[DFT-PBE] Ba2O9SrTi3 (space group No. 25), neutral Ba vacancy, calculated in a cell of 30 atoms (remark: doubtful): net spin magnetisation per cell = 0.496 μB, maximum local spin moment = 0.090 μB
[DFT-PBE] ordered Sn0.5Ge0.5O2 (space group No. 65), Cr substituting for Ge, 1 out of 4: net spin magnetisation per cell = 2 μB, maximum local spin moment = 1.970 μB
[DFT-PBEsol] ordered In0.5Ga0.5AlO3 (space group No. 146), N substituting for O (3-fold site), dopant: N, 16.7%: net spin magnetisation per cell = 1 μB, maximum local spin moment = 0.271 μB
[DFT (LDA)] tetragonal scheelite BiVO4 (space group I41/a), Cl substituting for O, 6.25% Cl: net spin magnetisation per cell = 1 μB, maximum local spin moment = 0.975 μB